Computed values

1. Rb$_{4}$KF$_{5}$ [I4/mmm, No. 139]: DFT-PBEsol average electron effective mass 0.48 m0
2. MgPbP2 [I-42d]: DFT-PBEsol average electron effective mass 0.06 m0
3. MgPb$_{4}$S$_{4}$Se [C2/m, No. 12]: TASK average electron effective mass 0.27 m0
4. Bi$_{6}$Se$_{4}$S$_{2}$Te$_{3}$ [Cm, No. 8]: r2SCAN+D3(BJ) average electron effective mass 0.17 m0
5. Mg8S6TeSe [I-42m]: AM05 average electron effective mass 0.27 m0
6. H$_{2}$P$_{2}$ZrO$_{6}$ [P-3, No. 147], two-dimensional (2D) nanosheet, 2 layers: HSE06+D3 average electron effective mass 0.81 m0
7. InAg$_{3}$Ga$_{4}$S$_{8}$ [P4/m, No. 83]: DFT-r2SCAN average electron effective mass 0.54 m0
8. Zn$_{4}$As$_{5}$P$_{3}$ [P1, No. 1]: TASK average electron effective mass 0.53 m0
9. MoReS$_{4}$ [Pm, No. 6], two-dimensional (2D) nanosheet, 2 layers: r2SCAN+D3(BJ)-ATM average electron effective mass 1.14 m0
10. Ag$_{2}$In$_{2}$GeO$_{6}$ [C2/m, No. 12]: revTPSS average electron effective mass 0.39 m0
11. Sn$_{2}$S$_{3}$Se [P-1, No. 2]: rVV10 (remark: doubtful: differences from other cells or methods may come from unequal k-meshes, smearings or other settings) average electron effective mass 0.37 m0
12. Cu4HfZrSe6 [Pm]: r2SCAN+D3(BJ) (remark: doubtful) average electron effective mass 0.61 m0
13. SrSiO$_{3}$ [Pna2$_{1}$, No. 33]: DFT-PBEsol average electron effective mass 0.49 m0
14. In$_{2}$GaB$_{7}$N$_{10}$ [P1, No. 1]: MS0 (remark: doubtful) average electron effective mass 0.82 m0
15. ZrSnS4 [C2/c]: rev-vdW-DF2 average electron effective mass 0.70 m0
16. MgAl$_{2}$Se$_{4}$ [R-3m, No. 166], two-dimensional (2D) nanosheet, 1 layer: rVV10 average electron effective mass 0.17 m0
17. KPdH [Cmcm]: HISS+SOC average electron effective mass 0.51 m0
18. ScSbSeTe$_{2}$ [C2/m, No. 12]: r2SCAN+D3(BJ) average electron effective mass 0.55 m0
19. LiRhS$_{2}$ [P-3m1, No. 164]: DFT-PBEsol (remark: doubtful) average electron effective mass 0.60 m0
20. ZrTeS$_{4}$ [C2/m, No. 12], two-dimensional (2D) nanosheet, 5 layers: rVV10 average electron effective mass 0.19 m0
21. KMgSbCl$_{6}$ [P312, No. 149]: OFR2 average electron effective mass 1.31 m0
22. ScGeBiTe$_{4}$ [R3m, No. 160]: rev-vdW-DF2 average electron effective mass 0.50 m0
23. MgGeF$_{4}$ [P1, No. 1], two-dimensional (2D) nanosheet, 2 layers: DFT (LDA) average electron effective mass 1.64 m0
24. Li$_{2}$Mg$_{3}$CdSc$_{2}$Te$_{8}$ [C2, No. 5]: DFT (LDA) average electron effective mass 0.61 m0
25. Cs$_{2}$KIrH$_{6}$ [Fm-3m, No. 225]: DFT-r2SCAN average electron effective mass 0.81 m0
26. YSiTe3 [P-31m]: HSE06+D3 average electron effective mass 0.42 m0
27. La$_{3}$LuAl$_{4}$O$_{12}$ [Im-3m, No. 229]: HISS average electron effective mass 0.44 m0
28. BaAg$_{2}$HfSe$_{4}$ [I222, No. 23]: DFT (LDA) average electron effective mass 0.48 m0
29. LiAl$_{5}$S$_{4}$Se$_{4}$ [P-42m, No. 111]: DFT-r2SCAN average electron effective mass 0.47 m0
30. Ba$_{2}$MgS$_{2}$I$_{2}$ [I4/mmm, No. 139]: PBEsol+D3 average electron effective mass 0.43 m0
31. BaHBr2 [Pm]: DFT-PBEsol average electron effective mass 0.84 m0
32. BaSr$_{3}$O$_{8}$ [Immm, No. 71]: DFT-PBEsol average electron effective mass 0.60 m0